Simulation summary

| Crystal | Space group | Case | Theory | Result |
|---|---|---|---|---|
| LiMgAl₄V₆O₁₆ | No. 166 | species: H2 O2 | DFT-r2SCAN | energy given off on taking up H2 0.00 eV per molecule; mass that the first step takes up as H2 0.00 %; energy given off on taking up O2 6.32 eV per molecule; mass that the first step takes up as O2 3.2 % |
| Sc9Bi5O5 | P4/n | species: H2 H2O | r2SCAN+rVV10 | energy given off on taking up H2 1.98 eV per molecule; mass that the first step takes up as H2 0.09 %; energy given off on taking up H2O 4.44 eV per molecule; mass that the first step takes up as H2O 1.1 % |